At the r2SCAN+rVV10 with HSE06 band edges level, the orthorhombic Cu2MgSiS4(110)/4H SiC(10-10) heterojunction shows a VBO (film − the substrate) of 0.504 eV and a CBO (film − the substrate) of 0.469 eV.
According to r2SCAN+rVV10 with HSE06 band edges, the cubic BaO(100)/tetragonal AuBr(001) heterojunction, coincidence cell 2 has a VBO (film − the substrate) of 0.731 eV and a CBO (film − the substrate) of 1.45 eV.
At the r2SCAN+rVV10 with HSE06 band edges level, Cmc21 Cs2S3(010) on F-43m GaAs(100) shows a VBO (film − the substrate) of -0.908 eV and a CBO (film − the substrate) of 0.203 eV.
At the r2SCAN+rVV10 with HSE06 band edges level, Fm-3m SrF2(111) on Fm-3m ThO2(111) shows a VBO (film − the substrate) of -3.01 eV and a CBO (film − the substrate) of 0.0251 eV.
According to r2SCAN+rVV10 with HSE06 band edges, the orthorhombic PbZrO3(011)/orthorhombic ZnCl2(100) heterojunction has a VBO (film − the substrate) of 0.991 eV and a CBO (film − the substrate) of -1.04 eV.
According to r2SCAN+rVV10 with HSE06 band edges, Fm-3m Rb2O(111) on Fm-3m RbH(100), fit 2 has a VBO (film − the substrate) of 0.917 eV and a CBO (film − the substrate) of -0.238 eV.
At the r2SCAN+rVV10 with HSE06 band edges level, the cubic PbF2(110)/hexagonal InGaO3(11-20) heterojunction shows a VBO (film − the substrate) of -0.163 eV and a CBO (film − the substrate) of 1.97 eV.
According to r2SCAN+rVV10 with HSE06 band edges, P42/mnm TiO2(100) on Pnma PbCl2(100), fit 2 has a VBO (film − the substrate) of -0.279 eV and a CBO (film − the substrate) of -1.16 eV.
At the r2SCAN+rVV10 with HSE06 band edges level, the tetragonal SeO2(100)/trigonal SiO2(10-10) heterojunction shows a VBO (film − the substrate) of 1.95 eV and a CBO (film − the substrate) of -0.895 eV.
According to r2SCAN+rVV10 with HSE06 band edges, the cubic CaSe(100)/hexagonal CuAlO2(10-10) heterojunction has a VBO (film − the substrate) of 1.21 eV and a CBO (film − the substrate) of 0.549 eV.
According to r2SCAN+rVV10 with HSE06 band edges, the cubic CsPbF3(110)/cubic SrTiO3(110) heterojunction has a VBO (film − the substrate) of 1.09 eV and a CBO (film − the substrate) of 0.514 eV.
According to r2SCAN+rVV10 with HSE06 band edges, F-43m GaAs(110) on Pbam Ca2SnO4(101) has a VBO (film − the substrate) of 2.83 eV and a CBO (film − the substrate) of -0.343 eV.
According to r2SCAN+rVV10 with HSE06 band edges, the cubic Cs2ZrCl6(111)/hexagonal Na3P(0001) heterojunction has a VBO (film − the substrate) of -4.16 eV and a CBO (film − the substrate) of -0.392 eV.
At the r2SCAN+rVV10 with HSE06 band edges level, the tetragonal OsAl2(001)/tetragonal Cu2CdSnTe4(001) heterojunction shows a VBO (film − the substrate) of -0.182 eV and a CBO (film − the substrate) of 0.340 eV.
According to r2SCAN+rVV10 with HSE06 band edges, the cubic ZnTe(110)/cubic SrSe(100) heterojunction has a VBO (film − the substrate) of 0.508 eV and a CBO (film − the substrate) of -0.398 eV.
According to r2SCAN+rVV10 with HSE06 band edges, the cubic BeSe(110)/HfO2(011) (Pbca) heterojunction has a VBO (film − the substrate) of 3.29 eV and a CBO (film − the substrate) of 0.621 eV.